According to r²SCAN, orthorhombic Cd2HgMg2S4Se in Imm2 has a mean atomic volume of 20.1 A^3/atom.